{"formula": "reaction Ti(CH3CH(CH3)O)* + H* → Ti* + CH3CH(CH3)OH* on Al-terminated Al3Ti(110)", "xc": "rev-vdW-DF2", "remark": "this method missed its lab check; only an estimate, as no saddle converged", "activation energy Ea (reference: reactants adsorbed separately) [eV]": 2.20}
{"formula": "surface step RuCl₂(CO)₃* + O* → RuCl₂(CO)₂* + CO₂* on the (0001) face of ruthenium", "xc": "r2SCAN+rVV10//rev-vdW-DF2", "remark": "the same calculation in rev-vdW-DF2 missed its lab check; the saddle is only one stage's, and another may be higher; DFT didn't follow the whole path; further bonds break past the saddle", "activation energy Ea (reference: reactants adsorbed separately) [eV]": 1.70}
{"formula": "elementary step cyclo[C(O)CCHCHCHCHCHCH]* + O* -> cyclo[C(O)CCCHCHCHCHCH]* + OH* on the Cu(111) surface", "xc": "optB88-vdW//rev-vdW-DF2", "remark": "the same calculation in rev-vdW-DF2 missed its lab check", "activation energy Ea (reference: reactants adsorbed separately) [eV]": 1.26}
{"formula": "elementary step cyclo[C(CCHO)CCHCHCH]* + O* -> cyclo[C(CCO)CCHCHCH]* + OH* on the Rh(211) surface", "xc": "optB88-vdW//rev-vdW-DF2", "remark": "the same calculation in rev-vdW-DF2 missed its lab check", "activation energy Ea (reference: reactants adsorbed separately) [eV]": 1.33}
{"formula": "the reaction AlH3Cl* + WO2Cl* → WHO2Cl* + AlH2Cl* on W(110)", "xc": "optB88-vdW//rev-vdW-DF2", "remark": "the same calculation in rev-vdW-DF2 missed its lab check", "activation energy Ea (reference: reactants adsorbed separately) [eV]": 0.48}
{"formula": "surface step CH₂CC* + O* → CHCC* + OH* on the (111) face of nickel", "xc": "optB88-vdW//rev-vdW-DF2", "remark": "the same calculation in rev-vdW-DF2 missed its lab check", "activation energy Ea (reference: reactants adsorbed separately) [eV]": 1.37}
{"formula": "Ta(C₂H₅)(CH₃)₃Cl(a) + H(a) → Ta(CH₃)₃Cl(a) + C₂H₆(a) on Al₃Ta(110) (Al-terminated)", "xc": "rev-vdW-DF2", "remark": "this method missed its lab check; a lower minimum lies just before the saddle; only an estimate, as no saddle converged", "activation energy Ea (reference: reactants adsorbed separately) [eV]": 0.53}
{"formula": "surface step CH₂CH(O)CHCH* + O* → CH₂CH(O)CHC* + OH* on the (111) face of iridium", "xc": "RPBE//rev-vdW-DF2", "activation energy Ea (reference: reactants adsorbed separately) [eV]": 1.20}
{"formula": "the reaction MoO(OH)* + H* → MoO* + H2O* on Mo/Si-terminated tetragonal MoSi2(110)", "xc": "rev-vdW-DF2", "remark": "this method missed its lab check; the saddle is only one stage's, and another may be higher; DFT didn't follow the whole path", "activation energy Ea (reference: reactants adsorbed separately) [eV]": 1.91}
{"formula": "NbBr₂(a) + H(a) → NbBr(a) + HBr(a) on NbSi₂(101̄2) (Si-terminated)", "xc": "rev-vdW-DF2", "remark": "this method missed its lab check; the surface itself rearranges", "activation energy Ea (reference: reactants adsorbed separately) [eV]": 1.86}
{"formula": "loss of one Cl from adsorbed cyclopentadienyltitanium trichloride to AlH₃* producing CpTiCl2* and AlH₃Cl* on Al-terminated γ-TiAl(110)", "xc": "rev-vdW-DF2", "remark": "this method missed its lab check; the path may rise further; only an estimate, as no saddle converged; further bonds break past the saddle", "activation energy Ea (reference: reactants adsorbed separately) [eV]": 0.35}
{"formula": "reaction MoO₂I₂* + Al* → MoO₂I* + AlI* on Mo(321) precovered with 5.4 Al per nm²", "case": "1.11 nm² cell", "xc": "r2SCAN+rVV10//rev-vdW-DF2", "remark": "the same calculation in rev-vdW-DF2 missed its lab check on clean surfaces' barriers; it may split as it lands", "activation energy Ea (reference: reactants adsorbed separately) [eV]": 0.15}
{"formula": "the reaction H2* + O* → OH* + H* on Al-terminated RuAl(100)", "xc": "RPBE//rev-vdW-DF2", "activation energy Ea (reference: reactants adsorbed separately) [eV]": 0.35}
{"formula": "elementary step TiF₄* + SiCl₃* → TiF₃* + SiCl₃F* on Si-terminated C54-TiSi₂(111)", "xc": "r2SCAN+rVV10//rev-vdW-DF2", "remark": "the same calculation in rev-vdW-DF2 missed its lab check; a lower path, on which other bonds change too, may exist; further bonds break past the saddle", "activation energy Ea (reference: reactants adsorbed separately) [eV]": 1.35}
{"formula": "reaction of adsorbed Al(C₂H₅) with adsorbed H to give adsorbed Al and adsorbed C₂H₆ on the Al/Sc-terminated (111) surface of Al₃Sc", "xc": "r2SCAN+rVV10//rev-vdW-DF2", "remark": "the same calculation in rev-vdW-DF2 missed its lab check", "activation energy Ea (reference: reactants adsorbed separately) [eV]": 1.96}
{"formula": "Si₃H₈(a) + F(a) → SiH₃SiH₂SiH₂(a) + HF(a) on tetragonal WSi₂(112) (Si-terminated)", "xc": "optB88-vdW//rev-vdW-DF2", "remark": "the same calculation in rev-vdW-DF2 missed its lab check", "activation energy Ea (reference: reactants adsorbed separately) [eV]": 2.03}
{"formula": "elementary step Ti(NH)Cl₂* + H* → Ti(NH)Cl* + HCl* on N/Ti-terminated TiN(100)", "xc": "RPBE//rev-vdW-DF2", "remark": "the path may rise further; a much lower path may exist; only an estimate, as no saddle converged; a reactant or product has no intact minimum", "activation energy Ea (reference: reactants adsorbed separately) [eV]": 2.70}